indium gallium phosphide In4GaP5 (Imm2, No. 44), Se_P defect (next to 4 In), with 20% selenium / DFT-LDA / theoretical energy separation between the highest filled and lowest empty states: 0.000 eV
GeSi7 (I-42m, No. 121), neutral Vac_Si defect (site 3 of 3), calculated in a cell of 32 atoms / r2SCAN meta-GGA / average outward breathing displacement of the defect's nearest neighbours: -0.082 angstrom / largest displacement of a host atom: 0.111 angstrom
epsilon-tantalum nitride (P-62m, No. 189), (10-10) surface, 7.5 Å thick film / DFT (PBE) (remark: doubtful: it includes the strain energy of another functional's geometry) / specific surface energy: 2.8 J m⁻²
vanadium molybdenum oxide VMoO2 (P-3m1, No. 164), (10-10) surface, 4.7 Å thick film / DFT (PBE) (remark: doubtful: the cells may differ in a second way, such as a distortion that only some of them made, so their differences needn't come from the stated change) / mean nearest-neighbor separation: 2.062 angstrom / distance between the top and bottom atomic planes of the slab: 3.873 angstrom / smallest interatomic separation: 1.995 angstrom
CsLiS (P63/mmc), (11-20) surface, 6.4 Å film / HSE06@PBE / electron affinity (EA): 1.6 eV
intermetallic Be12Pt (I4/mmm, No. 139), neutral Vac_Be defect (site 1 of 3), platinum-rich, 52 atoms/cell / r2SCAN meta-GGA / defect formation enthalpy ΔH_f: 0.1 eV
In2GaAl3Sb6 (C2) / PET-OMat-S+D3(BJ) (machine-learned potential) / average volume per atom: 31 A^3/atom
tantalum niobium oxide Ta4Nb2O15 (Cm, No. 8) / r2SCAN meta-GGA / theoretical density: 7.048 g/cm3 / mean nearest-neighbor separation: 1.930 angstrom / lattice constant a: 12.65 angstrom / lattice parameter b: 7.045 angstrom / unit cell dimension c: 7.157 angstrom / β (conventional cell): 121.9 degrees
iron (Fm-3m, No. 225), (111) surface, 5.9 Å thick film / DFT (PBEsol) (remark: doubtful) / mean nearest-neighbor separation: 2.353 angstrom / distance between the top and bottom atomic planes of the slab: 3.799 angstrom / smallest interatomic separation: 2.353 angstrom
InGa3As2Sb2 (P3m1, No. 156) / r2SCAN meta-GGA / enthalpy of formation: -0.2 eV atom⁻¹
Sc2Ge2S5, Br_S defect (next to 3 Sc) in a sheet, 1-in-20 replacement / DFT (PBEsol) / energy of substitution: 0.3 eV
dimolybdenum nitride (R-3m, No. 166), (11-20) surface, 4.4 Å thick film / r2SCAN meta-GGA / N(E) within ~0.2 eV of E_F: 0.706 states/eV per atom